Calculated properties

r²SCAN predicts that tetragonal BaPd2Sb2 [P4/nmm] has a formation energy from the elements of -0.87 eV atom⁻¹.
r²SCAN predicts that cubic AgScS2 [Fd-3m] has a formation energy from the elements of -1.40 eV atom⁻¹.
r²SCAN predicts that tetragonal CoNi2H4 [P4/mmm] has a formation energy from the elements of 0.07 eV atom⁻¹.
r2SCAN+rVV10 gives CsNaY2In(O2)F9 [Amm2] a formation energy from the elements of -3.37 eV atom⁻¹.
PBE0 gives monoclinic NaAlSi6O(CN2)4N6 [P21] a formation energy from the elements of -0.83 eV atom⁻¹.
r²SCAN gives trigonal Ir2Ga3 [P-3m1] a formation energy from the elements of -0.42 eV atom⁻¹.
r²SCAN predicts that trigonal B22P3S4 [P-3m1] has a formation energy from the elements of -0.36 eV atom⁻¹.
r²SCAN gives monoclinic Cs4K3GaAs2 [C2/m] a formation energy from the elements of -0.36 eV atom⁻¹.